Computed values

trigonal AlAsSiSe [P3m1] by rVV10 -> elastic stiffness coefficient c13 14.29 GPa, elastic stiffness coefficient c33 32.26 GPa, elastic stiffness coefficient c44 8.68 GPa, Poisson's ratio νH in the Hill approximation 0.259
tetragonal In2SbTe [P4/mmm] by HSE06 -> elastic stiffness coefficient c13 23.89 GPa, elastic stiffness coefficient c33 112.5 GPa, elastic stiffness coefficient c44 22.83 GPa, Poisson's ratio νH in the Hill approximation 0.286, polycrystalline longitudinal elastic wave velocity vl 3.567 km/s, vt (polycrystal) 1.953 km/s
tetragonal VRh [P4/mmm] by PBEsol -> elastic stiffness coefficient c13 191.3 GPa, elastic stiffness coefficient c33 406.8 GPa, elastic stiffness coefficient c44 136.4 GPa, Poisson's ratio νH in the Hill approximation 0.316, polycrystalline longitudinal elastic wave velocity vl 6.465 km/s, vt (polycrystal) 3.356 km/s
Cs2NaIrCl6 [P-3m1] by PBEsol -> elastic stiffness coefficient c13 0.98 GPa, elastic stiffness coefficient c33 17.85 GPa, elastic stiffness coefficient c44 3.75 GPa, Poisson's ratio νH in the Hill approximation 0.215, polycrystalline longitudinal elastic wave velocity vl 2.095 km/s, vt (polycrystal) 1.262 km/s
rhombohedral CuGePAs [R3m] by PBEsol -> elastic stiffness coefficient c13 49.98 GPa, elastic stiffness coefficient c33 143.7 GPa, elastic stiffness coefficient c44 28.35 GPa, directionally averaged bare plasma frequency 4.108 eV, intraband plasma frequency ωp (E ∥ ab) 4.494 eV, intraband plasma energy for polarisation parallel to the c axis 3.201 eV
tetragonal Sc2CrN3 [I4/mmm] by PBEsol (remark: not the ground state) -> elastic stiffness coefficient c13 89.16 GPa, elastic stiffness coefficient c33 464.6 GPa, elastic stiffness coefficient c44 155.7 GPa, maximum atom-resolved spin moment 2.275 μB, Poisson's ratio νH in the Hill approximation 0.195, polycrystalline longitudinal elastic wave velocity vl 9.418 km/s
rhombohedral NaIrS2 [R-3m] by PBEsol -> elastic stiffness coefficient c13 43.95 GPa, elastic stiffness coefficient c33 74.99 GPa, elastic stiffness coefficient c44 26.85 GPa, Poisson's ratio νH in the Hill approximation 0.282, polycrystalline longitudinal elastic wave velocity vl 4.374 km/s, vt (polycrystal) 2.411 km/s
rhombohedral YTaN2 [R-3m] by PBEsol -> elastic stiffness coefficient c13 179.9 GPa, elastic stiffness coefficient c33 431.2 GPa, elastic stiffness coefficient c44 191.0 GPa, directionally averaged bare plasma frequency 6.088 eV, intraband plasma frequency ωp (E ∥ ab) 6.506 eV, intraband plasma energy for polarisation parallel to the c axis 5.153 eV